Calculated properties

Ba<sub>4</sub>Bi<sub>2</sub>O [P2<sub>1</sub>/m, monoclinic] / r²SCAN + spin-orbit coupling (remark: The undoped crystal's own electrons and holes change the coefficient by 10 μV/K or more up to 10¹⁸ per cm³ at 600 K and up to 10¹⁹ at 900 K, and the second set's often at heavier doping and lower temperature too. Those values hang on the gap, and on giving electrons and holes the same relaxation time. r2SCAN usually makes a gap too narrow. HSE06 gives these bands a gap of 0.61 eV) / undoped carriers of each sign (300 K): 3.9e+13 per cm³ / undoped carriers of each sign (600 K): 8.2e+16 per cm³ / undoped carriers of each sign (900 K): 1.7e+18 per cm³